Calculated properties

Crystal  Symmetry  Functional  Result
Ga4W  No. 229  DFT-r2SCAN  partial DOS of W 5d states at E_F per eV and W atom 0.10; partial DOS of Ga 4s states at E_F per eV and Ga atom 0.001; partial DOS of Ga 4p states at E_F per eV and Ga atom 0.027
SnIrTi  No. 62  DFT-r2SCAN  partial DOS of Ti 3d states at E_F per eV and Ti atom 0.86; partial DOS of Ir 5d states at E_F per eV and Ir atom 0.47; partial DOS of Sn 5s states at E_F per eV and Sn atom 0.021; partial DOS of Sn 5p states at E_F per eV and Sn atom 0.22
Pt12Mn3Mg  No. 123  DFT-r2SCAN  partial DOS of Mn 3d states at E_F per eV and Mn atom 0.22; partial DOS of Pt 5d states at E_F per eV and Pt atom 0.81
RhNi2Fe  No. 119  DFT-r2SCAN  partial DOS of Fe 3d states at E_F per eV and Fe atom 0.46; partial DOS of Ni 3d states at E_F per eV and Ni atom 0.82; partial DOS of Rh 4d states at E_F per eV and Rh atom 0.60